[r²SCAN] Cu2HfIn2Pt2Zr [P-4m2, No. 115] (remark: metallic, and in good metals electrons carry most of the heat): bulk over shear modulus = 4.06, longitudinal sound speed = 4.14 km/s, transverse sound speed = 1.78 km/s, mean sound speed = 2.01 km/s, Debye temperature = 233 K, minimum lattice thermal conductivity = 0.65 W/(m K)
[r²SCAN] AuCaZn11 [C2/m, No. 12] (remark: metallic, and in good metals electrons carry most of the heat): bulk over shear modulus = 2.37, longitudinal sound speed = 4.17 km/s, transverse sound speed = 2.17 km/s, mean sound speed = 2.42 km/s, Debye temperature = 288 K, minimum lattice thermal conductivity = 0.75 W/(m K)
[r²SCAN] InNiRhTi [I-4m2, No. 119] (remark: metallic, and in good metals electrons carry most of the heat): bulk over shear modulus = 3.07, longitudinal sound speed = 5.28 km/s, transverse sound speed = 2.52 km/s, mean sound speed = 2.83 km/s, Debye temperature = 343 K, minimum lattice thermal conductivity = 0.95 W/(m K)
[r²SCAN] CaY2Sc [P4/mmm] (remark: metallic, and in good metals electrons carry most of the heat): bulk over shear modulus = 1.73, longitudinal sound speed = 4.33 km/s, transverse sound speed = 2.47 km/s, mean sound speed = 2.75 km/s, Debye temperature = 253 K, minimum lattice thermal conductivity = 0.49 W/(m K)
[r²SCAN] La3NbO7 [Pnma]: bulk over shear modulus = 1.83, longitudinal sound speed = 5.57 km/s, transverse sound speed = 3.13 km/s, mean sound speed = 3.48 km/s, Debye temperature = 419 K, minimum lattice thermal conductivity = 1.1 W/(m K)
[r²SCAN] Ba2AgAl2 [C2/c] (remark: metallic, and in good metals electrons carry most of the heat): bulk over shear modulus = 2.21, longitudinal sound speed = 3.35 km/s, transverse sound speed = 1.78 km/s, mean sound speed = 1.99 km/s, Debye temperature = 187 K, minimum lattice thermal conductivity = 0.39 W/(m K)
[r²SCAN] Ca3Ni2Si4 [C2/m, No. 12] (remark: metallic, and in good metals electrons carry most of the heat): bulk over shear modulus = 1.66, longitudinal sound speed = 6.59 km/s, transverse sound speed = 3.81 km/s, mean sound speed = 4.22 km/s, Debye temperature = 466 K, minimum lattice thermal conductivity = 1.1 W/(m K)
[r²SCAN+U] LaNiO2 [P4/mmm]: bulk over shear modulus = 2.16, longitudinal sound speed = 5.91 km/s, transverse sound speed = 3.16 km/s, mean sound speed = 3.53 km/s, Debye temperature = 445 K, minimum lattice thermal conductivity = 1.2 W/(m K)